DFT results

NaLa2PS2 [P-3m1, trigonal], compare: mixture | RPBE against the same mixture | ΔE_RPBE vs. competing-phase mixture: 3 meV atom⁻¹
MoBe22 [Fd-3m, cubic], compare: mixture | RPBE against the same mixture | ΔE_RPBE vs. competing-phase mixture: 19 meV atom⁻¹
RbCu2Br3 [Cmcm], compare: mixture | RPBE against the same mixture | ΔE_RPBE vs. competing-phase mixture: -6 meV atom⁻¹
Cs3MnF5 [P4/mmm], compare: mixture | RPBE against the same mixture | ΔE_RPBE vs. competing-phase mixture: 3 meV atom⁻¹
Pd2AgGa [P4/mmm, tetragonal], compare: mixture | RPBE against the same mixture | ΔE_RPBE vs. competing-phase mixture: 36 meV atom⁻¹
LaPt2Si [Cmcm, orthorhombic], compare: mixture | RPBE against the same mixture | ΔE_RPBE vs. competing-phase mixture: -34 meV atom⁻¹
CdZrF6 [Fm-3m, cubic], compare: mixture | RPBE against the same mixture | ΔE_RPBE vs. competing-phase mixture: -121 meV atom⁻¹
PmSmN2 [R-3m, rhombohedral], compare: mixture | RPBE against the same mixture | ΔE_RPBE vs. competing-phase mixture: 1 meV atom⁻¹